First-principles data

Mg3CdI8, sheet | PET-OMAD-S (machine-learned potential) (remark: doubtful: the cell and its end members may not have kept one structure) | ΔE_mix vs. isostructural 2D CdI2 and 2D MgI2: 0.949 meV/atom